Within r2SCAN+U, orthorhombic Y2FeSbO7 [Imma] is found to have a mh* along a of 1.6 m_0, a hole eff. mass (b direction) of 3.2 m_0 and a hole effective mass along the c axis of 7.7 m_0.
MgBeSn2As4 [I-4] was studied in r2SCAN+rVV10, where its hole effective mass mh* in the (001) plane equals 0.38 m_0 and its hole effective mass along the c axis equals 0.47 m_0.